[PBEsol] clean silicon (100) surface with p(2×2) dimer buckling, band of the symmetric C-H stretch of CH3 bonded to Si (3 modes per cell) at the reacting site after the step SiMe3Cl → SiMe3* + Cl*, 1.2 nm² per periodic cell (remark: not checked against measurements; the product may have lower forms): infrared intensity (per cell, field normal to the surface) = 1.0 km/mol